ordered Mg0.5Hg0.5S (P3m1, no. 156) / DFT (r2SCAN) / elastic compliance sum S11 + S12 at 0 K: 10.5 1/TPa / compliance coefficient S13 (0 K): -4.63 1/TPa / compliance coefficient S33 (0 K): 14.8 1/TPa